Simulation summary

TaMgGe [P4/nmm, no. 129] by PBEsol -> ρλ along the c-axis 83.13 10⁻¹⁶ Ω m²
Y3Sb2S [P-3m1] by r²SCAN -> ρλ along the c-axis 52.29 10⁻¹⁶ Ω m²